crystal & symmetry & system & method & remark & result \\
\hline
cluster of 5 Ag atoms on the bare RuO2(110) surface & - & lowest flat-lying form & GGA-PBEsol & the slab's magnetism may be an artefact & minimum Ag–Ag distance within the cluster 2.62 Å; distance to the nearest surface O atom 2.17 Å; overall charge state of the cluster from Bader charge analysis 1.23 e; net spin magnetisation of the cluster by Hirshfeld partitioning 0.0 μ_B; adhesion energy from a single-point free-cluster reference at the supported geometry (positive if bound) 4.81 eV \\
symmetric tilt grain boundary (11-21)[1-100] in hexagonal close-packed titanium & - & pulled along its normal at 0 K with the lateral lattice held, 36-site bicrystal 5.1 Å across at its narrowest with boundaries 13 Å apart, 520 eV cutoff & r²SCAN & a lower structure of the boundary may exist; the cell's two boundaries interact & average transverse stress at the maximum normal stress, tensile positive 14.0 GPa; shear traction on the boundary plane at the peak normal stress 0.0 GPa \\
melt-quenched amorphous InGaZnO4 (quench rate 3 K/ps) & - & Ga atom (neighbours O at 1.79, 1.84 and 1.84 Å; nearest metal Ga at 3.01 Å; 2.02 Å from the defect) with the most spin in its sphere at an O vacancy holding one H (charge 0; as H on metal; the missing O was bonded to 1 In, 1 Ga and 2 Zn; nearest metals Ga at 2.0 Å, In at 2.1 Å, Zn at 2.1 Å, Ga at 2.9 Å and Zn at 3.3 Å) & HSE06 on r²SCAN geometries & not checked against measurements; a learned potential made the glass; this method's Ga and In couplings were 30 to 70% too small in two measured radicals; the isotropic part lacks core polarization; this form is never the stable one in HSE06 & isotropic hyperfine coupling a_iso of gallium-69 1200 MHz; ⁶⁹Ga principal HFCC (smallest in magnitude) 1139 MHz; ⁶⁹Ga HFC tensor principal value of intermediate magnitude 1140 MHz; largest-magnitude principal component of the gallium-69 hyperfine interaction 1321 MHz \\
4H-silicon carbide & - & Ni(i) center, 4H polytype, charge +1, 1 unpaired electron, no free-carrier scattering, 1e20 defects/cm³ & r²SCAN + T-matrix and Boltzmann transport & this method missed its lab check on dopants that give free carriers; the defect's scattering is probably a little low; leaves out scattering by the defect's spin or reorientation; rough, as its electronic state depends on the k-points & mean defect scattering rate of 2 THz phonons 0.86 ns⁻¹; mean defect scattering rate of 3 THz phonons 99 ns⁻¹; mean defect scattering rate of 4 THz phonons 110 ns⁻¹; mean defect scattering rate of 6 THz phonons 150 ns⁻¹; mean defect scattering rate of 8 THz phonons 100 ns⁻¹; mean defect scattering rate of 12 THz phonons 92 ns⁻¹ \\
non-crystalline TiO2 & - & reaction Ti-O + CH3OH → Ti-OCH3 + H-O of one molecule with one Ti-O bond, at one 1.95 Å bond picked as typical, with the attacked Ti bonded to 6 O, and the leaving O to 3 Ti at angles of 107° and 135° to the bond & transition-state theory on r²SCAN+rVV10 & not checked against measurements; a learned potential made the glass; other bonds change too; includes the molecule's move from another atom, where it may react more easily; rough, as the saddle's unstable mode wasn't resolved; the attacked bond doesn't fully break; a higher saddle may lie on the way; no tunnelling or back reaction & common logarithm of the preexponential factor A in s⁻¹ (T = 25 °C, zero-point contribution included) 13.8; common logarithm of the preexponential factor A in s⁻¹ (T = 400 °C, zero-point contribution included) 13.2; common logarithm of the preexponential factor A in s⁻¹ (T = 900 °C, zero-point contribution included) 13.1 \\
clean (100) facet of the cubic polymorph of TaN (distorted structure) & - & C atom (bonded to 3 H and C; one of 6 alike) of intact adsorbed W(NtBu)2(NMe2)2, coverage 0.65 per nm² & PBEsol ΔSCF on r²SCAN+rVV10 geometries & not checked against measurements; the thin slab distorts; the surface is metastable, as it has a lower form; the slab is probably too thin, so it may be 0.4 eV off; at best metastable, as a reacted form is lower; a bond of the surface opens; the hole is probably overscreened in this small cell; a charge-transfer final state, so the main line may lie higher & core-level C 1s binding-energy shift (relative to C bonded to 3 H and C in gaseous W(NtBu)2(NMe2)2, after adding the adsorbate-free surface's work function) -0.57 eV \\
single Ti atom adsorbed on Au(100) & - & - & transition-state theory on r²SCAN+rVV10 & this method missed its lab check on barriers; the adatom is metastable, as it's lower once it enters or rearranges the surface; functionals disagree on its spin & jump rate per path along the easiest diffusion direction at 25 °C 3.3e-06 s⁻¹; jump rate per path along the easiest diffusion direction at 100 °C 0.015 s⁻¹; jump rate per path along the easiest diffusion direction at 250 °C 220 s⁻¹; jump rate per path along the easiest diffusion direction at 400 °C 44000 s⁻¹ \\
gas-phase dissociation BMe2(CH2tBu) → BMe(CH2tBu) + CH3 & - & - & CCSD(T)//ωB97X-D3(BJ) & not checked against measurements & D_0 4.29 eV \\
(10-10) surface of β-Si3N4 terminated by NH2 (4.5 nm⁻²) and NH (4.5 nm⁻²) & - & etch step (*N)SiF3 + H2O(g) → *NH + SiF3(OH)(g) (H2O breaking the last Si-N back bond; once the site has reacted with 2 HF; the site also has a dative bond to *NH2), 1.32 nm² cell & r²SCAN+rVV10 & this method missed its lab check on barriers; a higher saddle may lie on the way & Ea (from the adsorbed state) 0.78 eV; saddle-point energy relative to the separated-reactant asymptote 0.12 eV \\
cubic PtAl2 (platinum dialuminide) & Fm-3m, #225 & freestanding NW (wire axis ∥ [100], D = 0.58 nm), 9 atoms per repeat, as Al6Pt3 & PBEsol + non-self-consistent spin-orbit coupling on rescaled r²SCAN geometries & - & smeared DOS at EF (Fermi level inside the gap) 0.0037 states/(eV atom) \\
hydroxylated α-Al2O3(0001) surface with 15.3 bridging OH groups per nm² & - & band of the bend of OH bonded to two Al (mixed with the rock of CH3 bonded to Si; the 3rd highest in wavenumber of 3 such; 3 modes per cell) at the reacting site before the step O-SiMe3* + AlMe3 → O-AlMe2* + SiMe4 (earlier: SiMe3(NMe2) binds at O-H and loses NMe2 as HNMe2), 1.4 nm² cell & r²SCAN+rVV10 & - & fraction of the band's vibrational character from the assigned motion 54 % \\
O vacancy with Mg in place of Hf beside it near the interface of amorphous HfO2 on amorphous SiO2 & - & 1.2 Å into the amorphous HfO2 from interface 1 & r²SCAN & one site in one model; the glass itself may hold the carrier; a nearby site is lower; a lower state of another sort isn't counted; the same calculation in HSE06 missed its lab check & Et − Ev (0/-2), a-HfO2 4.12 eV \\
regular Si-O bond near the interface of the (100) face of orthorhombic Hf0.5Zr0.5O2 on amorphous SiO2 & - & 0.6 Å into the amorphous SiO2 from interface 1, total charge 0, reaction: Si-O + HCl → Si-Cl + H-O & r²SCAN & one path at one site in one model; only H's modes are counted, with one too many at the saddle; not checked against measurements & ZPE correction to the forward barrier (H) 0.092 eV; zero-point vibrational energy (ZPVE) correction to the forward barrier height, deuterium case 0.065 eV; ZPE(transition state) − ZPE(final state) for hydrogen -0.001 eV; ZPE correction to the reverse activation energy (D) -0.001 eV; ZPE correction to the reaction energy (H) 0.094 eV; zero-point energy contribution to ΔE of reaction, with deuterium 0.066 eV \\
paratellurite (tellurium dioxide) & - & Ba(Te) center, with the pure elements as reservoirs & r²SCAN with HSE06 band edges & not checked against measurements & formation energy with the Fermi level at midgap -4.17 eV; thermodynamically stable charge state at EF = E_VBM + Eg/2 -2 e \\
amorphous phase of In-Ga-Zn-O with 2:3:1 cation stoichiometry & - & O atom (neighbours Ga at 1.83 Å (which has 4 O), Ga at 1.84 Å (4 O), Zn at 2.06 Å (4 O)), defect-free, quenched sample 1, 1 eV broadening, energy scale calibrated to ZnO's measured peak & r²SCAN with a full core hole & such values missed their lab check; a learned potential made the glass & rising-edge energy at 0.25 Mb in the O K-edge absorption spectrum 532.66 eV; centre of gravity of the oxygen K-edge X-ray absorption spectrum over 528–548 eV 538.50 eV; energy of the 1st of 2 peaks in the oxygen K-edge X-ray absorption spectrum 535.7 eV; O K-edge absorption peak energy (2nd of 2 peaks) 537.7 eV \\
intermediate in the aqueous cleavage of the Si-N bond of SiH(OH)2-NHSiH3 (a cluster model of silicon nitride) by two HF & - & 3 further explicit waters, etchant at 1 mol/L, its parts already together, associative path; at this point: adduct & ωB97M-V/SMD//B3LYP-D4 & - & Wiberg bond order between the central Si and the leaving N 0.37; IAO atomic charge at the Si centre 1.65 e; IAO charge q(N) of the leaving atom -0.95 e; Wiberg bond index of the newly formed Si–F bond 0.52 \\